Calculated properties

interstitial H in amorphous In-Ga oxide (In:Ga = 1:1), 180-atom sample no. 8; DD-PBE0 + transition-state theory with r2SCAN prefactors (remark: a learned potential made the glass; the activation energy is too high, to judge by measurements); lg(D / cm² s⁻¹) at 100 °C for q = +1: -21.3